DFT results

CuPt-ordered AlGaAs2, point defect v_Ga^{0}, 28-atom simulation cell
functional: GGA-PBE
average outward breathing displacement of the defect's nearest neighbours: -0.190 Å
largest host-atom relaxation distance: 0.234 Å

triclinic Ga3Al3P5As [#1], point defect v_Al^{0} (next to 1 As and 3 P), 24-atom simulation cell
functional: GGA-PBE
remark: doubtful
total magnetic moment per cell: 0.128 μ_B
max. atomic spin moment ms: 0.032 μ_B